Simulation summary

We ran ωB97M-V/SMD//B3LYP-D4 on the H3PO4-facilitated splitting of the Si–N linkage of Si(NH2)2(OH)-NH2 (a molecular model of silicon nitride) by water in aqueous media (3 further explicit waters, etchant at 1 mol/L, associative path) (remark: this method missed its lab check) and found that its Gibbs energy of the reactant complex relative to the separated reactants (25 °C) is -11.6 kJ/mol, its Gibbs energy of the first transition state relative to the separated reactants (Si-O forms, 25 °C) is 6.4 kJ/mol, its Gibbs energy of the first intermediate relative to the separated reactants (adduct, 25 °C) is -11.6 kJ/mol, its Gibbs energy of the second intermediate relative to the separated reactants (adduct, 25 °C) is -70.1 kJ/mol, its Gibbs energy of the third transition state relative to the separated reactants (Si-N breaks, 25 °C) is -37.2 kJ/mol and its Gibbs energy of the product complex relative to the separated reactants (25 °C) is -114.3 kJ/mol.

When LuOs2Si2 (I4/mmm) (r2SCAN structure) is calculated with r2SCAN+SOC, the product ρλ of resistivity and mean free path (constant mean free path, along a) is 14.1 ×10⁻¹⁶ Ω m², the product ρλ of resistivity and mean free path (constant mean free path, along c) is 10.3 ×10⁻¹⁶ Ω m² and the product ρλ of resistivity and mean free path (constant mean free path, from the conductivity's mean over directions) is 12.6 ×10⁻¹⁶ Ω m².

When substitutional silicon on the yttrium site (Si_{Y}) in bixbyite yttrium(III) oxide (charge +1, C2 symmetry, local vibrational mode: the highest of 4) is calculated with r2SCAN (remark: its lab check passed, but had no case like this), the harmonic wavenumber is 782 cm-1 and the harmonic wavenumber (³⁰Si in place of ²⁸Si at the defect's Si) is 770 cm-1.

When Al(C2H5)Cl2* → AlCl2* + C2H5* on Al-terminated θ-CuAl2(001) is calculated with r2SCAN+rVV10//rev-vdW-DF2 (remark: the same calculation in rev-vdW-DF2 missed its lab check), the activation barrier from the adsorbed reactant is 0.63 eV and the energy of the transition state relative to the gas-phase reactant is -1.17 eV.

When t-ZrO2 (P42/nmc) (clamped to the polar phase's (101) plane at -1% biaxial strain, in its own lowest orientation) is calculated with r2SCAN+rVV10, the mean Bader charge of Zr is 2.70 e and the mean Bader charge of O is -1.35 e.

When anatase TiO2 with 2 In for Ti and 2 Ta for Ti in 8 formula units (lowest arrangement found, stress-free, space group P-1, the ideal anatase cell's axes a ≤ b) is calculated with LDA (remark: the same calculation in PBEsol on the r2SCAN+rVV10 structure missed its lab check), the optical permittivity along a is 5.67, the optical permittivity along b is 5.40 and the optical permittivity along c is 5.17.

When a freestanding HfO2 membrane with (111) faces and 4 cation layers, derived from the polar oIII polymorph (Pca2_1) (polar axis c, bare) is calculated with r2SCAN+rVV10 (remark: not checked against measurements), the mean bond length in cation layer 1 (counted from the polarization's positive face) is 2.104 Å, the mean bond length in cation layer 2 (counted from the polarization's positive face) is 2.121 Å, the mean bond length in cation layer 3 (counted from the polarization's positive face) is 2.125 Å and the mean bond length in cation layer 4 (counted from the polarization's positive face) is 2.106 Å.

When gaseous ZrCpBr3 (name: tribromo(cyclopentadienyl)zirconium) is calculated with ωB97X-D3(BJ), the Hirshfeld charge on the Zr atom is 0.46 e, the Hirshfeld charge on the cyclopentadienyl ligand is 0.10 e and the Hirshfeld charge on each Br atom is -0.18 e.